Calculated properties

| Formula | Space group | System | Method | Result |
|---|---|---|---|---|
| Pb₃MgS₄ | R3̄m, rhombohedral | neutral S-site vacancy (V_S) (next to 6 Pb), 32-atom supercell | HISS | calculated largest spacing between adjacent energy levels near the Fermi level 0.779 eV; calculated energy of the lowest unoccupied state relative to the highest occupied state 0.779 eV |
| ordered WSe₀.₅Te₁.₅ | Pm, monoclinic | ultrathin sheet, thickness of 2 layers | r²SCAN+rVV10 | mean density of states in a window of roughly ±0.2 eV centred on EF 0.163 states/eV per atom |
| ordered Mg₀.₂Cd₀.₄Zn₀.₄Se(112̄0) | R3m, rhombohedral | film thickness 6.2 Å | r²SCAN+D3(BJ)-ATM | surface energy per unit area 0.5 J m⁻² |
| ordered Ba₀.₅Sr₁.₅CuSi₂O₇ | Cm, monoclinic | - | r²SCAN0 | volume per atom 14 Å3/atom |
| Sc₆As₃PS₂ | C2/m, monoclinic | neutral P-on-As antisite (P_As) (site 1 of 2), 36-atom simulation cell, with respect to the elemental phases | DFT-PBEsol | defect formation enthalpy ΔHf -0.3 eV |
| Co₂IrW | Ama2, orthorhombic | - | hybrid DFT (HSE06) | M_tot per cell 19.68 Bohr magnetons; largest local magnetic moment (spin contribution) 1.705 Bohr magnetons |
| CoMg₄ | I4/m, tetragonal | Li atom occupying a Mg lattice site (Li_Mg), 1 in every 20 substituted | DFT-PBEsol | mean density of states in a window of roughly ±0.4 eV centred on EF 0.629 states/eV per atom |
| ordered In₀.₂Ga₀.₈Sb(100) | Imm2, orthorhombic | film thickness 8.8 Å | DFT (r2SCAN) | E_vac − E_CBM 3.9 eV |